crystal; space group; case; method; remark; result
Sn3N4; Cmmm; -; r2SCAN+rVV10; -; ΔEf 0.4 eV/atom
CeO6PaY; Imm2, #44; -; DFT-r2SCAN; -; magnetic moment 0.0 μ_B/atom
FeRuIrAl; P4mm; -; DFT-r2SCAN; the magnetic order is undecided; magnetic moment 1.1 μ_B/atom
AlLi2Pt5 (100); Immm, #71; -; DFT-r2SCAN; -; electron work function 4.3 eV
C5HfW4; R-3m, #166; -; a learned potential, quasi-harmonic to first order, on a structure that the potential relaxed and DFT didn't; -; "αL (directional avg., 300 K, ML potential) 3.9 ×10⁻⁶ K⁻¹; MLIP-predicted mean CLTE, 300 K to 1000 K 5.0 ×10⁻⁶ K⁻¹; Grüneisen parameter γ at 300 K (MLIP) 1.54; thermal pressure coefficient at 300 K from a machine-learning potential 4.21 MPa/K; axial thermal expansivity along a at T = 300 K using a machine-learned force field 4.2 ×10⁻⁶ K⁻¹; linear thermal expansivity parallel to b at T = 300 K (machine-learned force field) 4.2 ×10⁻⁶ K⁻¹"
Al2Te5Ti; P2_1/m, #11; -; r2SCAN+rVV10; the magnetic order is undecided; magnetic moment 0.0 μ_B/atom
Pd7B3; P63mc; -; DFT-r2SCAN; -; ΔEf -0.2 eV/atom
AgAsBa (10-12); P-6m2, #187; -; DFT-r2SCAN; -; specific surface energy 0.8 J m-2
Co2Pd13Ti5; C2/m, #12; -; DFT-r2SCAN; -; bulk modulus B0 189 GPa
GeMg8O16Si3; P-4m2, #115; -; DFT-r2SCAN; -; "rigidity modulus 123 GPa; E 303 GPa"
O3Ti2; C2/c, #15; double counting: following, kelvin: 600; r2SCAN+DMFT at 600 K; -; relative DMFT spectral weight of the magnetic ions at the poorer gap edge (taken as 0 for no gap or a gap set by a wide band) 0.00 %
O3RbSb; Pn-3, #201; -; DFT-r2SCAN; -; ΔEf -1.7 eV/atom
Cu3MnInSnO6; C2; start: HSE06; G0W0@HSE06; -; "QP energy gap Eg from HSE06-based G0W0 2.43 eV; minimum spin-conserving direct band gap (HSE06+G0W0) 2.43 eV; splitting between majority- and minority-spin conduction band edges in HSE06-based G0W0 0.00 eV; energy separation between spin-up and spin-down valence band maxima from one-shot GW on HSE06 0.00 eV"
Sc3O4; Cmcm; -; PET-MAD, harmonic, on a structure that the potential relaxed and DFT didn't; -; "frequency of the softest zone-centre optic mode with a machine-learning interatomic potential (negative when imaginary) -42 cm⁻¹; maximum phonon frequency at Γ from a machine-learned interatomic potential (no NAC) 521 cm⁻¹; minimum phonon frequency over cell-doubling q-points with a machine-learned interatomic potential (negative values denote imaginary frequencies) 47 cm⁻¹; largest imaginary phonon frequency from a machine-learning potential (given as negative, 0 if none) -42 cm⁻¹; upper limit of the phonon spectrum predicted by an ML potential 535 cm⁻¹"
AgCu5P2; P4/mmm, #123; -; r2SCAN+rVV10; -; "density 8.01 g/cm³; signed distance to the hull of all other phases (positive above) 214 meV atom⁻¹; cohesive energy per atom 3.74 eV/atom; N(EF) 0.31 per eV per atom"
BeH(BH4); I212121; (110) surface; DFT-r2SCAN; -; specific surface energy 0.2 J m-2